Simulation summary

compound; case; theory; remark; per-bond log10 TST rate (rate in s⁻¹) in water alone at T = 80 °C; per-bond log10 TST rate (rate in s⁻¹) in water alone at T = 160 °C
the aqueous cleavage of the Ge-Ge bond of Ge(GeH3)3-GeH3 (a cluster model of germanium) by water; 3 further explicit waters, in pure water, direct path with no adduct; ωB97M-V/C-PCM//B3LYP-D4; "this method missed its lab check; the change with temperature is unreliable; rough, as its top isn't a saddle; ωB97M-V's barriers for Ge and SiGe are far above those from measured etch rates"; -20.5; -15.6